DFT results

r2SCAN+rVV10 run on bare Ir(111) surface, surface Ir atom (bonded to 9 Ir, and to Mg of the adsorbate; level with the adsorbate-free surface's top heavy atom; one of 2 alike) beside intact adsorbed MgCp2, θ = 0.98 nm⁻² (remark: partly dissociated, with a bond stretched by over 18%) finished: shortest Ir-Ir bond distance = 2.67 Å, upper end of the Ir–Ir bond-length range = 2.79 Å, substrate–adsorbate bond distance d(Ir–Mg) = 2.70 Å